When Mg on Hf's site next to Ta on Hf's site in HfZrO4 (Pc) (polar orthorhombic phase, Hf and Zr in alternate (001) planes, charge 0, spin 1/2, about C1 symmetry, nucleus: Zr with 7 O at 2.02 to 2.28 Å, 2.28 Å from the atom with the most spin) is calculated with r²SCAN on HSE06 geometries (remark: the isotropic part is numerically unsure by about 3 MHz; the isotropic part lacks core polarization; in a test radical the isotropic part was over 25% off the all-electron value), the a_iso(⁹¹Zr) is 9.12 MHz.